DFT results

Crystal & Method & Theoretical band-gap energy [eV] \\
\hline
calcite-type zinc(II) carbonate & HSE06 & 5.86 \\